First-principles data

- Al2GaP2Sb [Imm2, orthorhombic]: vdW-DF electron effective mass m* 0.12 m_e
- Al6P5As [Cm, monoclinic]: r²SCAN (remark: doubtful) electron effective mass m* 0.32 m_e
- 3C-carborundum [F-43m, cubic], +3% (111) biaxial strain, out-of-plane dimension fixed: PBEsol electron effective mass m* 0.30 m_e [experiment: unstrained SiC (zincblende, F-43m): electron mass = 0.31 m_e]
- lithium metathioborate (LiBS2) [R3m, rhombohedral], at 2 GPa: mBJ electron effective mass m* 0.50 m_e
- Al2Ga2InAs5 [Cm, monoclinic], +1% (001) biaxial strain: r²SCAN electron effective mass m* 0.08 m_e
- In4P3As [Cm, monoclinic]: PBEsol (remark: doubtful: the gap is so narrow that the bands may be inverted) electron effective mass m* 0.03 m_e
- GaInO3 [R3c, rhombohedral], +1.5% (11-20) biaxial strain: GLLB-SC electron effective mass m* 0.22 m_e
- In2AlN3 [P-3m1]: GLLB-SC electron effective mass m* 0.16 m_e
- InPS3 [Immm, orthorhombic]: PBE (remark: doubtful) electron effective mass m* 0.87 m_e
- magnesium titanium trioxide (MgTiO3) [C2/m, monoclinic]: rSCAN (remark: doubtful) electron effective mass m* 5.38 m_e
- Ba3ZrTi2O9 [P4mm]: RPBE electron effective mass m* 0.67 m_e
- Mn2Cd4Se3Te3 [Pm, monoclinic]: RPBE (remark: doubtful: the gap is so narrow that the bands may be inverted) electron effective mass m* 0.05 m_e
- vacancy-ordered double perovskite rubidium hexachlorotellurate(IV), -3.6% (001) biaxial strain, out-of-plane dimension fixed: AM05 electron effective mass m* 0.55 m_e
- TiO2 [Fd-3m], at 3 GPa: GFN1-xTB (tight binding) electron effective mass m* 1.65 m_e [experiment: TiO2 (anatase, I41/amd) at ambient pressure: electron mass = 1 m_e (approximate)]
- Cd2STe [P-4m2, tetragonal]: LDA electron effective mass m* 0.05 m_e
- Cd2SSe [P-4m2, tetragonal]: r²SCAN+rVV10 electron effective mass m* 0.12 m_e
- Al2YLuO6 [R32, rhombohedral], at 6 GPa: MS2 electron effective mass m* 1.07 m_e
- ReO3-type aluminum trifluoride, -2% (001) biaxial strain: LDA electron effective mass m* 0.57 m_e
- Zn2MgO3 [P3m1, trigonal]: PBEsol electron effective mass m* 0.22 m_e
- otavite (cadmium(II) carbonate) [R-3c, rhombohedral], +3% (0001) biaxial strain: MS2 electron effective mass m* 0.52 m_e
- ZrGeSi2O8 [P2/m, monoclinic]: LDA electron effective mass m* 0.67 m_e
- AlScLa2O6 [R-3, rhombohedral], +1% strain along the [1-100] axis, no transverse cell relaxation: PBEsol electron effective mass m* 1.12 m_e
- silicon(IV) oxide (SiO2) [C2/c, monoclinic], +1.6% uniaxial deformation along [001]: PW91 electron effective mass m* 0.56 m_e [experiment: SiO2 (amorphous): electron mass = 0.5 m_e (film, tunnelling effective mass, thermally grown thin oxide, Fowler-Nordheim tunnelling)]
- CdCs3Cl5 [I4/mcm, tetragonal]: RPBE electron effective mass m* 0.59 m_e